Simulation summary

Si, B_Si–Pt_Si center, charge-state-specific ground-state geometry by HSE06 → lowest principal value of the elastic dipole (positive if it expands the crystal) (charge 0) -15.2 eV, middle principal value of the elastic dipole (positive if it expands the crystal) (charge 0) -15.2 eV, highest principal value of the elastic dipole (positive if it expands the crystal) (charge 0) -7.4 eV
4H-SiC, Si_C–N_i center, charge-state-specific ground-state geometry by r²SCAN (remark: not checked against measurements) → lowest principal value of the elastic dipole (positive if it expands the crystal) (charge +1, Fermi level at the valence band top) 6.7 eV, middle principal value of the elastic dipole (positive if it expands the crystal) (charge +1, Fermi level at the valence band top) 28.6 eV, highest principal value of the elastic dipole (positive if it expands the crystal) (charge +1, Fermi level at the valence band top) 43.6 eV
HfSiO4 (I41/amd), interstitial Ru, in the lowest form on its migration path by HSE06 (remark: the supercell may bias an open shell's anisotropy; not checked against measurements) → lowest principal value of the elastic dipole (positive if it expands the crystal) (charge +1, Fermi level at the valence band top) 7.2 eV, middle principal value of the elastic dipole (positive if it expands the crystal) (charge +1, Fermi level at the valence band top) 12.9 eV, highest principal value of the elastic dipole (positive if it expands the crystal) (charge +1, Fermi level at the valence band top) 17.8 eV
HfZrO4 (Pc), La_Zr–Y_Zr center, ordered alloy, ground-state structure in each charge state by r²SCAN (remark: the pair may not be bound; not checked against measurements) → lowest principal value of the elastic dipole (positive if it expands the crystal) (charge -2, Fermi level at the valence band top) 19.8 eV, middle principal value of the elastic dipole (positive if it expands the crystal) (charge -2, Fermi level at the valence band top) 31.9 eV, highest principal value of the elastic dipole (positive if it expands the crystal) (charge -2, Fermi level at the valence band top) 34.7 eV
monoclinic HfO2 (P21/c), C_O–S_O center, charge-state-specific ground-state geometry by r²SCAN (remark: the supercell may bias an open shell's anisotropy; not checked against measurements) → lowest principal value of the elastic dipole (positive if it expands the crystal) (charge +1, Fermi level at the valence band top) 2.0 eV, middle principal value of the elastic dipole (positive if it expands the crystal) (charge +1, Fermi level at the valence band top) 11.3 eV, highest principal value of the elastic dipole (positive if it expands the crystal) (charge +1, Fermi level at the valence band top) 16.1 eV
GaN, As_N–Mn_Ga center, charge-state-specific ground-state geometry by r²SCAN (remark: not checked against measurements) → lowest principal value of the elastic dipole (positive if it expands the crystal) (charge +1, Fermi level at the valence band top) 12.3 eV, middle principal value of the elastic dipole (positive if it expands the crystal) (charge +1, Fermi level at the valence band top) 18.8 eV, highest principal value of the elastic dipole (positive if it expands the crystal) (charge +1, Fermi level at the valence band top) 25.6 eV
AlN, Sc_Al–Sc_Al center, charge-state-specific ground-state geometry by DD-r²SCAN (remark: not checked against measurements) → lowest principal value of the elastic dipole (positive if it expands the crystal) (charge 0) 12.6 eV, middle principal value of the elastic dipole (positive if it expands the crystal) (charge 0) 23.0 eV, highest principal value of the elastic dipole (positive if it expands the crystal) (charge 0) 23.5 eV
alpha-quartz SiO2 (P3221), S on O's site next to interstitial F, in its lowest form at each charge by HSE06 (remark: not checked against measurements) → lowest principal value of the elastic dipole (positive if it expands the crystal) (charge +1, Fermi level at the valence band top) 0.7 eV, middle principal value of the elastic dipole (positive if it expands the crystal) (charge +1, Fermi level at the valence band top) 3.5 eV, highest principal value of the elastic dipole (positive if it expands the crystal) (charge +1, Fermi level at the valence band top) 9.4 eV
GaAs, Ga_As–Si_As center, charge-state-specific ground-state geometry by DD-r²SCAN (remark: the spin is unsure) → lowest principal value of the elastic dipole (positive if it expands the crystal) (charge +1, Fermi level at the valence band top) -1.8 eV, middle principal value of the elastic dipole (positive if it expands the crystal) (charge +1, Fermi level at the valence band top) 5.1 eV, highest principal value of the elastic dipole (positive if it expands the crystal) (charge +1, Fermi level at the valence band top) 5.3 eV
sapphire (Al2O3), Cl_O–Ge_Al center, charge-state-specific ground-state geometry by DD-r²SCAN (remark: not checked against measurements) → lowest principal value of the elastic dipole (positive if it expands the crystal) (charge -2, Fermi level at the valence band top) 34.5 eV, middle principal value of the elastic dipole (positive if it expands the crystal) (charge -2, Fermi level at the valence band top) 57.5 eV, highest principal value of the elastic dipole (positive if it expands the crystal) (charge -2, Fermi level at the valence band top) 65.9 eV
Ge, Fe_Ge, charge-state-specific ground-state geometry by DD-r²SCAN → lowest principal value of the elastic dipole (positive if it expands the crystal) (charge -2, Fermi level at the valence band top) 0.7 eV, middle principal value of the elastic dipole (positive if it expands the crystal) (charge -2, Fermi level at the valence band top) 0.7 eV, highest principal value of the elastic dipole (positive if it expands the crystal) (charge -2, Fermi level at the valence band top) 2.4 eV
m-ZrO2, Ge_Zr–Si_Zr center, charge-state-specific ground-state geometry by r²SCAN (remark: not checked against measurements) → lowest principal value of the elastic dipole (positive if it expands the crystal) (charge 0) -18.4 eV, middle principal value of the elastic dipole (positive if it expands the crystal) (charge 0) -4.3 eV, highest principal value of the elastic dipole (positive if it expands the crystal) (charge 0) 3.2 eV
alpha-quartz GeO2, vanadium interstitial defect, at the global minimum of its migration energy profile by DD-r²SCAN (remark: a rival form or path lies close; the supercell may bias an open shell's anisotropy; not checked against measurements) → lowest principal value of the elastic dipole (positive if it expands the crystal) (charge +2, Fermi level at the valence band top) 0.2 eV, middle principal value of the elastic dipole (positive if it expands the crystal) (charge +2, Fermi level at the valence band top) 1.9 eV, highest principal value of the elastic dipole (positive if it expands the crystal) (charge +2, Fermi level at the valence band top) 6.0 eV